Q: What does rev-vdW-DF2 give for Mo(CH2CHCH2)4 on the (110) surface of molybdenum precovered with 11.4 hydrogen atoms per nm² (in-plane cell area 1.75 nm²)?
A: The d(C_ads–Mo_surf), shortest is 2.19 Å, the d(H_ads–Mo_surf), shortest is 2.02 Å, the maximum Mo-C bond length within the adsorbate is 2.28 Å, the largest C-C bond length inside the adsorbate is 1.51 Å and the maximum C-H bond length within the adsorbate is 1.17 Å.